When interstitial hydrogen in low-density amorphous InGaZnO4 (4.75 g/cm³) (N = 168 atoms, sample 7, E_F − E_CBM = 0, with respect to ½H2) is calculated with HSE06 (relaxed in HSE06) (remark: a learned potential made the glass; not checked against measurements; includes a lasting rearrangement of the glass), the most-stable-site formation energy (charge -1, OH plus two adjacent trapped electrons) is -0.87 eV.